Calculated properties

r²SCAN run on Zr3Nb2Si5 [#63] finished: E_f = -0.82 eV per atom
r²SCAN run on Au3GaBi2 [#156] finished: mean atomic volume = 24.2 Å^3/atom